First-principles data

Calculations on the initial uptake of Mo(CO)6 after the inhibitor 1,2,4-triazole (100 Pa; a full layer wherever it stays) on clean W(110) vs. a-Si3N4 bearing 4.3 NH2/nm² and 4.3 NH/nm² (precursor at 10 Pa) with transition-state theory on rev-vdW-DF2//r²SCAN+rVV10 (no better than guessing on published processes) (remark: this method missed its lab check on sticking probabilities; first steps on ideal surfaces, not a film's selectivity; one patch of a glass that a learned potential made; the slab has a lower form; this approach missed its lab check on selectivity; uptake on W(110) may be too high) yield a log10 of the uptake rate on W(110) over that on Si3N4 (150 °C) of 12.5.